formula  system  functional  remark  vertical level above valence band of amorphous InGaZnO4 (charge +1 to +2) [eV]  relaxation energy after the vertical transition (charge +1 to +2) [eV]  mass-weighted displacement ΔQ between the charge states (+2/+1) [amu^½ Å]
an O vacancy near the interface of amorphous SiO2 on amorphous InGaZnO4 (model 2)  1.8 Å into the amorphous SiO2 from interface 2, at a site bonded to 1 In + 1 Si  HSE06 hybrid DFT  one site in one model; one charge is only metastable; not converged with the cell's size; this method missed its lab check; includes rebonding  0.48  2.91  11.6
a-HfO2/a-InGaZnO4 interface with a nearby oxygen vacancy  1.4 Å from interface 1 in a-InGaZnO4, coordinated by 1 Ga and 2 Zn  HSE06 hybrid DFT  one site in one model; one charge is only metastable; the glass itself may hold the carrier; includes a wider rearrangement of the stack; the carrier is trapped on other atoms nearby; not converged with the cell's size; a lower structure may be missing; this method missed its lab check; includes rebonding  2.09  1.14  25.2
a-Al2O3/a-InGaZnO4 interface with a nearby oxygen vacancy  5.1 Å from interface 2 in a-InGaZnO4, coordinated by 2 In and 2 Zn  HSE06 hybrid DFT  one site in one model; one charge is only metastable; the glass itself may hold the carrier; includes a wider rearrangement of the stack; not converged with the cell's size; a lower structure may be missing; this method missed its lab check; includes rebonding  1.22  2.12  26.4